Calculated properties

According to HSE06 hybrid DFT, a (001)-oriented surface of scheelite-type LiScF4 (10.0-Å-thick slab) has a surface energy of 0.37 J/m2.
At the GGA-PBEsol level, a (100)-oriented surface of tetragonal ordered SnAs0.8P0.2 in I4/mmm, tetragonal (6.0-Å-thick slab) (remark: doubtful: the cell's symmetry or starting geometry may have kept it from a lower structure) shows a surface energy of 0.71 J/m2.
At the GGA-PBEsol level, a (101)-oriented surface of tetragonal Ag3Cu2 in P4/nmm, tetragonal (11.2-Å-thick slab) shows a surface energy of 1.35 J/m2.
At the r2SCAN+SOC level, a (110)-oriented surface of tetragonal La3ZnIn2 in P4/mmm, tetragonal (5.3-Å-thick slab) (remark: doubtful: it includes the strain energy of another functional's geometry) shows a surface energy of 0.81 J/m2.
At the r2SCAN meta-GGA level, a (100)-oriented surface of orthorhombic WNiAl in Cmmm, orthorhombic (8.1-Å-thick slab) shows a surface energy of 2.44 J/m2.
At the PET-OMAD-S (machine-learned potential) level, a (010)-oriented surface of monoclinic Ti2VN3 in P21/m, monoclinic (4.4-Å-thick slab) shows a surface energy of 2.86 J/m2.
At the GGA-PBEsol level, a (010)-oriented surface of orthorhombic MgCdZnTe3 in Imm2, orthorhombic (11.2-Å-thick slab) shows a surface energy of 0.32 J/m2.
At the GGA-PBEsol level, a (100)-oriented surface of tetragonal SrCo2Ga2 in P4/nmm, tetragonal (10.4-Å-thick slab) shows a surface energy of 1.24 J/m2.